Task: estimate the r2SCAN result for Nb<sub>4</sub>As<sub>3</sub>Se [P-6m2, no. 187] (spin-orbit: if heavy).
Answer: resistivity at 300 K of a square wire 8 nm wide in r2SCAN, with any correction for spin-orbit coupling 31.7 μΩ cm